Calculated properties

Within PET-OMat-S (machine-learned potential), SrAgCrTe3 in P21/m, #11 is found to have a K0 of 31 GPa.
Nb2MoVS8 in Pmm2 was studied in rVV10, where its K0 equals 52 GPa.
VCr5W2 in C2, #5 was studied in SevenNet-l3i5 (machine-learned potential), where its K0 equals 252 GPa.
In5Te2SeS2 in R-3m, #166 was studied in DFT-PBEsol, where its K0 equals 52 GPa.
Ga2Se5 in C2/m, #12 was studied in PET-OMAD-S+D3(BJ) (machine-learned potential), where its K0 equals 33 GPa.
Within PET-OMAD-S (machine-learned potential), CuAsSe2 in Pna21 (remark: doubtful: it relaxed to a cell whose proportions differ from the given one's by over 8%) is found to have a K0 of 41 GPa.
Within PET-MAD-S 1.6 (machine-learned potential), WIr2Al in P4/mmm, #123 is found to have a K0 of 236 GPa.
Within DFT-PBEsol, TiRhAs in P-62m is found to have a K0 of 198 GPa.